Compound & Symmetry & Theory & Volume [Å³ per atom] \\
\hline
RuPt & P4/mmm & HSEsol & 13.8 \\
Zr2In & I4/mmm & DFT (PBEsol) & 21.9 \\